Lu2Ir5InB2 (space group Cmmm) by r2SCAN => density 16.18 g/cm^3, E_compound − E_competing phases 200 meV atom⁻¹, cohesive energy 6.51 eV atom⁻¹, electronic density of states at the Fermi level N(E_F) 0.17 per eV per atom
HfNbBi₂ (space group P2₁/m, #11) by r2SCAN => resistivity ρ at 300 K 23.3 μΩ cm
LiPrZn₂Al₂ (space group Cmmm, #65) by r2SCAN => bulk modulus 69 GPa
BaSr₂Y₂Cu₂PtO₁₀ (space group Cm, #8) by r2SCAN+U (remark: without scattering by spins) => lattice thermal conductivity along the a axis at 300 K from the Boltzmann transport equation with r2SCAN+U 1.97 W/m-K, r2SCAN+U phonon thermal conductivity in the b direction at 300 K from the Boltzmann transport equation 2.58 W/m-K, lattice thermal conductivity along the c axis at 300 K (BTE, r2SCAN+U) 2.47 W/m-K, lattice thermal conductivity along the most conductive direction at 300 K (BTE, r2SCAN+U) 2.58 W/m-K, average κ_L at 300 K without isotope scattering (r2SCAN+U, phonon BTE) 2.29 W/m-K
Mg3Rh4Al (space group Im-3m) by PBEsol => density 7.52 g/cm^3, E_compound − E_competing phases 7 meV atom⁻¹, electronic density of states at the Fermi level N(E_F) 0.39 per eV per atom
CaPt₂Al₂ (space group I4/mmm, #139), (101) facet by r2SCAN => E_vac − E_F 3.25 eV
Er₂Cu₂In (space group P4/mbm, #127) by r2SCAN => V/N 20.2 Å³ per atom
Y₂MnO₅ (space group C2/m, #12) by PBEsol => V/N 12.6 Å³ per atom
Zr₈Re (space group R-3, #148), (10-11) facet by r2SCAN => γ_surf 1.58 J m⁻²
In₂TiS₅ (space group C2/m, #12) by r2SCAN+rVV10 => total magnetic moment per atom 0.00 Bohr magnetons per atom
GaAsO₄ (space group Cmmm, #65), temperature: 300, grain: 20 by r2SCAN => lattice thermal conductivity along the most conductive direction at 300 K (BTE, r2SCAN) 41.03 W/m-K, r2SCAN-BTE orientationally averaged lattice thermal conductivity at 300 K in the isotopically pure limit 30.51 W/m-K, 4-phonon to total scattering rate ratio for heat-carrying modes (phonon BTE, r2SCAN, 300 K) 9.0 %, mean free path above which phonons carry half of the heat at 300 K (Boltzmann transport, r²SCAN) 47.4 nm, lattice thermal conductivity along the a axis at 300 K from the Boltzmann transport equation with r2SCAN 13.20 W/m-K, r2SCAN lattice thermal conductivity κ_L in the b direction at 300 K from the phonon Boltzmann equation 36.38 W/m-K
Ta9As (space group Cmcm) by r2SCAN+rVV10 => V/N 17.7 Å³ per atom
Mg₃HgCd₂Sb₁₂ (space group C2, #5) by r2SCAN+rVV10 => formation enthalpy -0.11 eV atom⁻¹
NaN₃ (space group C2/m, #12) by r2SCAN => modulus of rigidity 10 GPa, elastic modulus 27 GPa
CaPtO₃ (space group P2₁/m, #11) by r2SCAN => formation enthalpy -1.78 eV atom⁻¹
Co₂Al₄O₉ (space group P-3c1, #165) by GW (G0W0@r2SCAN) => calculated E_g 3.61 eV